Calculated properties

[DFT (r2SCAN)] Sc3GeSe2 in Immm, -3% uniaxial strain along [100]: longest Se–X distance (X = first-shell neighbor) = 2.781 Å, strain averaged over the two transverse directions = 0.759 %
[DFT (PBEsol)] SnGeSSe in Pmmn, #59, under 1 GPa pressure: longest Se–X distance (X = first-shell neighbor) = 2.885 Å, ΔV/V_0 = -1.631 %
[hybrid DFT (HSE06)] Cu2CdSiSeTe3 in Cm, -2% uniaxial strain along [100]: longest Se–X distance (X = first-shell neighbor) = 2.692 Å, strain averaged over the two transverse directions = 0.613 %
[r²SCAN+D3(BJ)] MoSSe in Cm, #8, +0.75% (100) biaxial strain: longest Se–X distance (X = first-shell neighbor) = 2.536 Å, out-of-plane strain normal to (100) = -0.430 %
[r²SCAN+D3(BJ)] HgSe in Pnma, #62, -1.5% (100) biaxial strain: longest Se–X distance (X = first-shell neighbor) = 2.627 Å, out-of-plane strain normal to (100) = 1.669 %
[DFT (r2SCAN)] FrAgCu₂Se₂ in C2/m, #12, +1% (010) biaxial strain: longest Se–X distance (X = first-shell neighbor) = 2.541 Å
[hybrid DFT (HSE06)] Cd₃Zn₂Se₄Te in Cm, #8, under 2 GPa pressure: longest Se–X distance (X = first-shell neighbor) = 2.644 Å, ΔV/V_0 = -3.524 %